Simulation summary

## 4H-Ag(0001) surface in P63/mmc, no. 194, 11.8 Å film
DFT (r2SCAN) results
E_surf: 0.9 J m-2
measured: Ag (Fm-3m): mean surface energy 1.14 J/m²

## fcc Ni(1 1 0) surface, 3.7 Å film
MEAM (force field) results
E_surf: 2.0 J m-2
measured: Ni (Fm-3m): mean surface energy 2.28 J/m² (solid-vapor surface)

## GeSnSTe(11-20) surface in R3m, no. 160, 8.3 Å film
DFT (PBE) results
E_surf: 0.2 J m-2

## TiGeSi(0 1 0) surface in Fdd2, no. 43, 8.6 Å film
DFT (LDA) results
E_surf: 2.1 J m-2